DFT results

α-cristobalite SiO2(101) with 4.9 single silanols per nm², band of the O-H stretch of weakly hydrogen-bonded OH bonded to Hf and Si (one mode per cell) at the reacting site after the step O-HfCl3* + tBuOH → O-HfCl2(OtBu)* + HCl (earlier: HfCl4 binds at O-H and loses Cl as HCl), 1.6 nm² cell
functional: DFT (PBEsol)
remark: the product may have lower forms
average interatomic distance in the bonds that stretch: 0.989 Å

vacancy on the Si site near the interface of SiO<sub>2</sub> on the polar faces of 4H-polytype SiC, model 4, SiC side of interface 2 between C-face 4H-SiC(000-1) and SiO<sub>2</sub>, depth 1.3 Å, site with bonds to 4 C
functional: TASK
remark: one site in one model; the defect moves or rebonds away from this site; includes a wider rearrangement of the stack; its rebonding leaves an atom further out short of a bond; the same calculation in HSE06 missed its lab check
spacing of the (q/q−1) and (q+1/q) charge transition levels, U_eff = ε(q/q−1) − ε(q+1/q), at q = -1: 0.97 eV

adsorbate-free W(110), band of the S-C stretch of CH2 bonded to C and S (one mode per cell) at the reacting site after the step EtSH → SEt* + H* (EtSH dissociates at a bond to H), cell area 1.1 nm²
functional: rev-vdW-DF2
remark: such values missed their lab check in r2SCAN+rVV10; the product may have lower forms
vibrational frequency in the harmonic approximation: 576 1/cm

Pt in hcp Ru at the symmetric tilt grain boundary with boundary plane (11-21) and rotation axis [1-100], one segregated atom for every 0.84 nm² of boundary
functional: r2SCAN meta-GGA
remark: this method missed its lab check
lowest segregation energy, referenced to a substitutional site in bulk Ru (negative values favour segregation): -0.15 eV

HfN (space group Fm-3m), interstitial Cr
functional: r2SCAN meta-GGA
Bader charge on Cr: 0.46 e
atomic magnetic moment of chromium: 0 μB
trace of the relaxation volume tensor: 18.5 Å3
nearest Cr–N separation: 1.94 Å
nearest Cr–Hf separation: 2.09 Å

ZrO<sub>2</sub>(-111) (monoclinic, clean surface), C atom (in C3H9Si; bonded to 3 H and Si; one of 3 alike) of the adsorbed product of the step SiMe3(NMe2) → SiMe3* + NMe2*, surface coverage 0.75 nm⁻²
functional: HSE06 ΔSCF on r²SCAN+rVV10 geometries
remark: not checked against measurements; the product may have lower forms
XPS chemical shift of C 1s with respect to C bonded to 3 H and one Si in gaseous (dimethylamino)trimethylsilane: -0.27 eV

Ru-doped Σ7 (321)[-111] symmetric tilt grain boundary in fcc Rh, one segregated atom for every 0.81 nm² of boundary
functional: r2SCAN meta-GGA
remark: only its sign was checked against measurements; the host has moments that may be an artifact
Rice-Wang embrittlement energy per solute atom, signed negative for embrittlers and positive for cohesion enhancers, solute not redistributed after cleavage: 0.43 eV
segregation-induced change in ideal work of fracture per unit area, solute staying at its as-cleaved site: 0.08 J/m²

ordered In<sub>0.25</sub>Al<sub>0.75</sub>As (space group P-43m), Ta substitutional on In (Ta<sub>In</sub>), alloy with ordered site occupancies
functional: r2SCAN meta-GGA
d<sub>min</sub>(Ta–As), q = +2: 2.50 Å
Δr(Ta) from the lattice site, q = +2: 0.01 Å
d<sub>min</sub>(Ta–As), q = +1: 2.53 Å
Δr(Ta) from the lattice site, q = +1: 0.01 Å
d<sub>min</sub>(Ta–As), q = 0: 2.56 Å
Δr(Ta) from the lattice site, q = 0: 0.00 Å

antiparallel heterostructure with CdI<sub>2</sub>-type ZnCl<sub>2</sub> as the upper layer and PtS<sub>2</sub> as the lower layer, AbC BaC stacked, stacking sequence read from the bottom up, capital letters denote anions, lattice-matched by strain
functional: rev-vdW-DF2 with spin-orbit coupling
remark: not checked against measurements
VBM relative to the vacuum level above (at 0.33 of the way from Γ to K): -6.320 eV
layer 1 character of the valence-band maximum (bottom layer = 1): 96 %
layer 2 character of the valence-band maximum (bottom layer = 1): 4 %
conduction band edge at a fraction 0.46 of the Γ→M path, referenced to the vacuum level above the slab: -4.654 eV
layer 1 contribution to the CBM (layers counted from the bottom): 99 %
layer 2 contribution to the CBM (layers counted from the bottom): 1 %

Cr segregant at the N-terminated Ru(0001)/TiN(111) coincidence interface, most energetically favourable site, 1 impurity atom per 1.01 nm², cell matching 16:13, misorientation 13.9°, strain on TiN 0.3%/0.3%
functional: r2SCAN meta-GGA
remark: an idealized interface, with no sites tried inside the TiN
minimum Cr-N distance from the solute: 2.01 Å
minimum Cr-Ru distance from the solute: 2.69 Å
atoms-in-molecules (AIM) charge of the Cr solute atom: 1.18 e
atomic magnetic moment of the Cr solute, Hirshfeld partitioning: 2.38 μB
V<sub>Vor</sub>(Cr solute): 12.2 Å3

the reactant complex of the gas-phase protolysis WBr5 + CH3SH → W(CH3S)Br4 + HBr, doublet
functional: PW6B95-D3(BJ)//ωB97X-D3(BJ)
remark: not checked against measurements; strong spin-orbit coupling is left out
enthalpy minus the summed enthalpies of the isolated reactants, all at 298 K: -75.7 kJ/mol

bilayer of a-HfO<sub>2</sub> on top of a-Al<sub>2</sub>O<sub>3</sub>, O atom (bonded to 1 Al at 1.71 Å and 1 Hf at 1.95 Å with an angle of 152°; 3.2 Å from the defect's centre; 0.4 Å into the amorphous HfO2 from the interface) at an O vacancy with added F (charge +1; 0.1 Å into the amorphous Al2O3 from the interface) in a stack
functional: r²SCAN ΔSCF on HSE06 geometries
remark: atoms' shifts narrowly missed their lab check; one small model of the interface; includes a wider rearrangement of the stack; atoms move off their sites
ΔBE(O 1s) vs. the interior mean of defect-free amorphous HfO<sub>2</sub>: -0.51 eV